Calculations on orthorhombic bismuth iron oxide Bi3FeO7 (space group C2221) with DFT-r2SCAN yield a volume of 14 Å³ per atom.

With r2SCAN+rVV10, we obtain for stannite Cu2CdSnS4 (space group I-42m) a volume of 21 Å³ per atom.